Computed values

compound  space group  system  functional  WF [eV]
CsCl-type CaPd (111)  Pm-3m  terminated by Ca over Pd  r²SCAN  2.4